Calculated properties

compound	symmetry	system	functional	result
Pt₃IrTiZr₂Hf	Cm, No. 8	-	a learned potential, harmonic, on a structure that the potential relaxed and DFT didn't	frequency of the softest zone-centre optic mode with a machine-learning interatomic potential (negative when imaginary) -8 cm^-1; highest zone-centre mode wavenumber from an ML force field neglecting LO/TO splitting 229 cm^-1; minimum phonon frequency over cell-doubling q-points with a machine-learned interatomic potential (negative values denote imaginary frequencies) -14 cm^-1; most negative phonon frequency (MLIP, 0 if no imaginary modes) -14 cm^-1; maximum phonon frequency (machine-learning potential) 238 cm^-1
Al₂LiNa₄KF₁₂	R3, No. 146	-	a learned potential, harmonic, on a structure that the potential relaxed and DFT didn't	frequency of the softest zone-centre optic mode with a machine-learning interatomic potential (negative when imaginary) 62 cm^-1; highest zone-centre mode wavenumber from an ML force field neglecting LO/TO splitting 688 cm^-1; minimum phonon frequency over cell-doubling q-points with a machine-learned interatomic potential (negative values denote imaginary frequencies) 35 cm^-1; most negative phonon frequency (MLIP, 0 if no imaginary modes) 0 cm^-1; maximum phonon frequency (machine-learning potential) 690 cm^-1; average phonon frequency from a machine-learning interatomic potential 292 cm^-1
La2YTa2SbO12	C2/c	-	a learned potential, harmonic, on a structure that the potential relaxed and DFT didn't	frequency of the softest zone-centre optic mode with a machine-learning interatomic potential (negative when imaginary) 83 cm^-1; highest zone-centre mode wavenumber from an ML force field neglecting LO/TO splitting 821 cm^-1; minimum phonon frequency over cell-doubling q-points with a machine-learned interatomic potential (negative values denote imaginary frequencies) 46 cm^-1; most negative phonon frequency (MLIP, 0 if no imaginary modes) 0 cm^-1; maximum phonon frequency (machine-learning potential) 835 cm^-1; average phonon frequency from a machine-learning interatomic potential 360 cm^-1
CdCa₂As₂	Cmc2₁, No. 36	element: Cd	a learned potential, harmonic, on a structure that the potential relaxed and DFT didn't	frequency of the softest zone-centre optic mode with a machine-learning interatomic potential (negative when imaginary) 71 cm^-1; highest zone-centre mode wavenumber from an ML force field neglecting LO/TO splitting 252 cm^-1; minimum phonon frequency over cell-doubling q-points with a machine-learned interatomic potential (negative values denote imaginary frequencies) 35 cm^-1; most negative phonon frequency (MLIP, 0 if no imaginary modes) 0 cm^-1; maximum phonon frequency (machine-learning potential) 260 cm^-1; average phonon frequency from a machine-learning interatomic potential 146 cm^-1